DFT results

compound & theory & remark & εd (surface-layer Cu, EF = 0) [eV] & εd (surface-layer Pd, EF = 0) [eV] \\
\hline
Pd-substituted Cu(111) with 25% Pd in the first atomic layer & r2SCAN+rVV10 & the added element's arrangement is assumed & -2.49 & -2.48 \\